First-principles data

PBEsol on r2SCAN geometries gives an added Ag atom in a-Si2N2O (q = -1, E_F = E_g/2 above the VBM, average of the lowest-energy sites of all cells) (remark: not checked against measurements; a learned potential made the glass; the guest binds to a flaw of the glass in some cells) a solution energy (against bulk Ag) of 2.25 eV and a solution energy (against a free Ag atom) of -0.83 eV.